Computed values

Task: estimate the ωB97X-D3(BJ) result for the TiCl4 + CH3CH2OH → Ti(CH3CH2O)Cl3 + HCl protolysis transition state in the gas phase (singlet path).
Answer: forming H–Cl bond length 1.48 Å and Mayer bond order of the forming H-Cl bond 0.60

Q: What does r2SCAN give for an In atom (bonded to 5 O and 1 H; to 6 O without the defect; 2.40 Å from the defect) at interstitial H (charge -1; as H on metal; nearest metals In at 2.1 Å, In at 2.2 Å, In at 2.4 Å, In at 2.5 Å and In at 3.2 Å) in amorphous In2O3 (remark: not checked against measurements; a learned potential made the glass; usually not the lowest form at this charge; includes a lasting rearrangement of the glass; without the cell's charged background, about 0.2 eV higher per unit of positive charge; with the core hole its sign may differ)?
A: The ΔEB(In 1s, initial state) with respect to the pristine-film In average is -0.19 eV and the ΔEB(In 1s, initial state) with respect to the same site in the defect-free cell is 0.13 eV.

Q: What does dielectric-dependent r2SCAN hybrid on r2SCAN geometries give for Cu interstitial at the P core of the perfect 60° dislocation in indium monophosphide (InP) (space group No. 216) (Burgers vector 1/2⟨110⟩, line along ⟨110⟩, glide plane (111), core structure: glide set, with a 5/7 ring and a single period, one defect per 16.7 Å of line) (remark: the same calculation in r2SCAN missed its lab check in Si; includes the potential of a charged line, which depends on the cell)?
A: The defect–dislocation interaction energy at defect charge q = +1, with attraction counted as positive is 1.47 eV.

Task: estimate the HSE06 result for Y on the Hf site paired with a H interstitial defect (Y(Hf)–H(i)) in monoclinic hafnium(IV) oxide (space group No. 14) (net spin 1 μB at charge -1 and 0 μB at charge -2, in a metastable form at charge -1) (remark: one charge is never the lowest (negative U); the pair isn't bound at some charges).
Answer: (-/2-) CTL above the VBM 2.81 eV and (-/2-) CTL below the CBM 2.91 eV

Task: estimate the r2SCAN result for an O atom (bonded to 3 Ga; 3.08 Å from the defect) at an O vacancy (charge +2; the missing O was bonded to 3 Ga; nearest metals Ga at 1.7 Å, Ga at 2.0 Å, Ga at 2.8 Å, Ga at 3.3 Å and Ga at 3.3 Å) in Ga2O3 in the amorphous phase (remark: not checked against measurements; a learned potential made the glass; includes a lasting rearrangement of the glass; without the cell's charged background, about 0.2 eV higher per unit of positive charge; with the core hole its sign may differ).
Answer: ΔEB(O 1s, initial state) with respect to the pristine-film O average -0.21 eV and ΔEB(O 1s, initial state) with respect to the same site in the defect-free cell -0.01 eV

Task: estimate the PBEsol result for the band of the antisymmetric deformation of CH3 bonded to Ga (mixed with the antisymmetric deformation of CH3 bonded to Si; 4 modes per cell) at the reacting site after the step Ga(CH3)3(g) → Ga(CH3)2* + CH3* (at two bonded surface atoms (bare Si and bare Si)) on otherwise H-covered Si(110) (1.3 nm² cell) (remark: not checked against measurements; the product may have lower forms).
Answer: integrated IR absorption intensity per cell, polarised along the surface normal 2.2 km/mol

Q: What does r2SCAN+rVV10 give for a surface Sn atom (bonded to 5 O, and to O of the adsorbate; 1.9 Å below the adsorbate-free surface's top heavy atom) beside the adsorbed product of the step OH* + AcOH → OAc* + H2O on hydroxylated rutile SnO2(110) with surface densities of 4.7 terminal and 4.7 bridging OH per nm² (coverage 0.78 per nm²) (remark: the product may have lower forms)?
A: The minimum Sn–O bond length is 2.05 Å, the longest Sn–O bond is 2.08 Å and the distance from surface Sn to the bonded O atom of the adsorbate is 2.06 Å.

Task: estimate the r2SCAN result for S on the O site paired with a vacancy on the Si sublattice (S(O)–V(Si)) in quartz (silicon(IV) oxide) (space group No. 154) (in its lowest form at each charge) (remark: not checked against measurements).
Answer: (2+/0) CTL above the VBM 2.95 eV

Q: What does r2SCAN give for Mg interstitial at the (a+c)-type threading dislocation of mixed character in aluminium nitride (AlN) (space group No. 186) (Burgers vector 1/3⟨11-23⟩, line along [0001], glide plane (1-100), lowest core structure found, one defect per 10.0 Å of line)?
A: The distance between Mg and its closest neighboring atom at the core, charge 0 is 2.09 Å, the Löwdin atomic charge of Mg at the dislocation core (defect charge state 0) is 1.63 e, the separation between the most favourable binding site and the centre of the dislocation core in charge state 0 is 3.5 Å and the excess Voronoi volume, in the undecorated dislocation core, of the lowest-energy site for defect charge 0 is 9.5 %.

Q: What does r2SCAN give for an In atom (bonded to 6 O at 2.15 to 2.52 Å) in amorphous In-Ga oxide (In:Ga = 2:1) (defect-free, quenched sample 3) (remark: such values missed their lab check, which had only other elements; a learned potential made the glass; the sign means little, as η is near 1)?
A: The ¹¹⁵In NMR quadrupolar coupling parameter C_Q is 136 MHz and the asymmetry ηQ of the quadrupole coupling tensor is 0.97.

Task: estimate the ωB97X-D3(BJ) result for the gas-phase abstraction Pt(CH3)3Cp + CH3 → Pt(CH2)(CH3)2Cp + CH4.
Answer: q_Pt (Hirshfeld, product 1) 0.50 e, new C–H bond length in the second product 1.10 Å, Mayer bond index for the C-H bond formed in the second product 1.00 and q(C) (Hirshfeld, second product) -0.17 e

Q: What does HSE06 on r2SCAN geometries give for an In atom (bonded to 6 O; 2.77 Å from the defect) at an O vacancy with one H 2.0 Å away (charge -1; as H on metal; the missing O was bonded to 3 In and 1 Ga; the metals nearest to the vacant site are Ga at 1.8 Å, In at 1.8 Å, In at 2.2 Å, In at 2.4 Å and Ga at 3.8 Å) in amorphous InGaZnO_x (In/Ga/Zn molar ratio 3/2/1) (remark: such values missed their lab check, which had only other elements; a learned potential made the glass; it may ionize in a larger cell; metals trap two of the electrons, and in HSE06 such forms are almost never as stable as charge +1)?
A: The ¹¹⁵In NMR quadrupolar coupling parameter C_Q is 162 MHz.